Computed values

At the rev-vdW-DF2//r2SCAN+rVV10 level, AlCl₃ on clean α-MoO₃(010) (non-dissociative adsorption, θ = 0.77 nm⁻²) (remark: not checked against measurements; counts from the monomer, though the vapour can be largely dimers) shows a binding energy to the surface (negative if bound) of -0.89 eV.
According to PBEsol (partly with r2SCAN force constants) + T-matrix and Boltzmann transport, a chromium substitutional on silicon in 3C-carborundum in #216 (charge q = 0, 2S = 2, n_def = 1×10²⁰ cm⁻³) (remark: the same calculation in r2SCAN missed its lab check; leaves out scattering by the defect's spin or reorientation; from a small supercell, whose images affect the defect strongly) has a mean phonon-defect scattering rate τ⁻¹ at 2 THz from the mass perturbation VM alone of 0.059 ns⁻¹, a mean phonon-defect scattering rate τ⁻¹ at 3 THz from the mass perturbation VM alone of 0.36 ns⁻¹, a mean phonon-defect scattering rate τ⁻¹ at 4 THz from the mass perturbation VM alone of 1.5 ns⁻¹, a mean phonon-defect scattering rate τ⁻¹ at 6 THz from the mass perturbation VM alone of 19 ns⁻¹, a mean phonon-defect scattering rate τ⁻¹ at 8 THz from the mass perturbation VM alone of 71 ns⁻¹ and a mean phonon-defect scattering rate τ⁻¹ at 12 THz from the mass perturbation VM alone of 33 ns⁻¹.
At the binary-encounter-Bethe (BEB) theory on Hartree-Fock orbitals with an ωB97M-V threshold level, gaseous C2H3Cl (name: chloroethylene) shows a total electron-impact ionization cross section at the peak of 7.80 Å².
At the LAK on r2SCAN geometries level, an O vacancy holding one H (charge 0; as H on metal; the missing O was bonded to 2 In, 1 Ga and 1 Zn; nearest metals Ga at 2.1 Å, In at 2.2 Å, Zn at 2.3 Å, In at 2.3 Å and Zn at 3.3 Å) in amorphous InGaZnO4 (remark: not checked against measurements; a learned potential made the glass; the structure isn't a minimum in HSE06; it may ionize in a larger cell; this form is never the stable one in HSE06) shows an In, Ga and H hyperfine-induced ESR width (SD of the full spectrum about its centre) of 709.2 mT, a square root of the second central moment of the full EPR spectrum due to In, Ga and H hyperfine interactions without the nucleus contributing most of 12.5 mT and a spin participation ratio (as a fraction of a cell of about 170 atoms) of 0.031.